Computed values

[HSE06 on r²SCAN+rVV10 geometries] unsupported (010) nanosheet comprising 6 cationic layers of orthorhombic Pca21-HfO₂, polar axis c, with 1 NH3 taken up on each face per 26 Å² cell (remark: not checked against measurements; sensitive to the arrangement of H; the k-mesh can miss a band edge): EA (bulk band edge, mean of both faces) = 0.26 eV
[r²SCAN+rVV10] a free-standing (010) film of 6 cation layers cut from polar orthorhombic (Pca21) Hf0.5Zr0.5O2, polar axis c, Hf and Zr in alternate planes, with 3 H2O taken up on each face per 27 Å² cell (remark: not checked against measurements; some molecules are loosely bound and turn easily; sensitive to the arrangement of H; the k-mesh can miss a band edge): electron affinity (EA) from the bulk conduction band minimum, higher-vacuum-level face = 1.83 eV, bulk-based EA of the surface with the lower E_vac = 1.77 eV